First-principles data

crystal & symmetry & system & theory & result \\
\hline
tetragonal Ti$_2$CN(110) surface & P4/mmm & 4.2-Å-thick slab & PBE & density of states within about 0.2 eV of the Fermi energy 0.359 states/eV per atom \\
orthorhombic TaNbAsP & Imm2 & - & PBEsol & density of states within about 0.2 eV of the Fermi energy 0.174 states/eV per atom; ⟨v$_F$⟩ 3.417 10⁵ m/s \\
TiFe & Pm-3m & (110) surface, 8.2 Å film & LDA & density of states within about 0.2 eV of the Fermi energy 0.994 states/eV per atom \\
alpha-MoGe$_2$(001) surface & - & 17.1-Å-thick slab & rev-vdW-DF2 & density of states within about 0.2 eV of the Fermi energy 0.310 states/eV per atom \\
trigonal VSe$_2$ & P$\bar{3}$m1 & 2D slab, thickness of 2 layers & rev-vdW-DF2 & density of states within about 0.2 eV of the Fermi energy 0.800 states/eV per atom \\
rhombohedral FePd(11$\bar{2}$0) surface & R$\bar{3}$m & 6.8-Å-thick slab & PBEsol & density of states within about 0.2 eV of the Fermi energy 0.984 states/eV per atom; spin polarization near E$_F$ -58.65 %; highest spin magnetic moment among all atomic sites 3.182 μ_B \\
CoPtGeSi & P21 & (100) surface, 14.4 Å film & PBE & density of states within about 0.2 eV of the Fermi energy 0.567 states/eV per atom \\
TiTaSi4 & F222 & (110) surface, 6.2 Å film & r²SCAN & density of states within about 0.2 eV of the Fermi energy 0.596 states/eV per atom \\